Computed values

Crystal; Symmetry; Theory; Density [g/cm^3]; Cohesion energy [eV/atom]
rhombohedral MgZn2TeO6; R3, rhombohedral; r2SCAN; 5.88; 4.13